First-principles data

[DFT (r2SCAN)] Cu5 Sn1 (F-43m, No. 216): colour CIELAB (L*) = 84, colour CIELAB (a*) = 4, colour CIELAB (b*) = 1, colour CIELAB (C*) = 4
[DFT (r2SCAN)] Rh2 Ru1 V1 (P4/mmm, No. 123): colour CIELAB (L*) = 89, colour CIELAB (a*) = -2, colour CIELAB (b*) = -1, colour CIELAB (C*) = 2
[DFT (r2SCAN)] Bi1 F4 (I41/amd, No. 141): colour CIELAB (L*) = 29, colour CIELAB (a*) = -10, colour CIELAB (b*) = -1, colour CIELAB (C*) = 10
[DFT (r2SCAN)] Au3 Ga1 Zn4 (P4/mmm, No. 123): colour CIELAB (L*) = 89, colour CIELAB (a*) = 0.00, colour CIELAB (b*) = -1, colour CIELAB (C*) = 1